Computed values

1. tetragonal ordered Hf₁.₅Zr₀.₅Rh in P4/mmm, on the lattice of Hf3TaRh2: r²SCAN resistivity from phonons at 300 K (in the basal plane) 28.87 μΩ cm, resistivity from phonons at 300 K (along c) 68.79 μΩ cm, electron-phonon coupling constant λ 0.653, electrons' mean free path at 300 K 4.003 nm